Q: What does HSE06 hybrid DFT give for CsZnP (P6̄m2)?
A: The theoretical band-gap energy is 1.38 eV.

Q: What does HSE06 hybrid DFT give for HfNb₃C₄ (Pm3̄m)?
A: The theoretical band-gap energy is 0.00 eV.

Task: estimate the PBEsol+SOC result for Li₂RaSiS₄ (I4̄2m).
Answer: theoretical band-gap energy 2.64 eV

Q: What does DD-RSH-CAM give for Cs₂Zn₂SnTe₄ (C2/m) (constrained to the Cs₂Cd₂SnTe₄ lattice)?
A: The theoretical band-gap energy is 1.34 eV.

Task: estimate the HSE06 hybrid DFT result for AlIn₃GeO₈ (Cm).
Answer: theoretical band-gap energy 3.00 eV

Task: estimate the vdW-DF2 result for LaNbS₄ (P2/c).
Answer: theoretical band-gap energy 0.95 eV

Q: What does r2SCAN+SOC give for PtAu (Pm3̄m)?
A: The theoretical band-gap energy is 0.00 eV.
Experiment gives Au0.5Pt0.5 (alloy) a band gap of 0 eV (metallic, no gap).

Q: What does HSE06 hybrid DFT give for BeB₂C₂ (Pnnm)?
A: The theoretical band-gap energy is 2.22 eV.

Q: What does HSEsol give for SrCaS₄ (P2/c)?
A: The theoretical band-gap energy is 2.57 eV.

Q: What does BEEF-vdW give for Mg₃MnFe₂Pt₆ (Cmmm) (remark: not the ground state)?
A: The theoretical band-gap energy is 0.00 eV.

Task: estimate the BEEF-vdW result for Zn3GaN4 (P-43m).
Answer: theoretical band-gap energy 0.00 eV

Q: What does AM05 give for TiVSi (P4/nmm) ([100] axis strained uniaxially by -1%)?
A: The theoretical band-gap energy is 0.00 eV.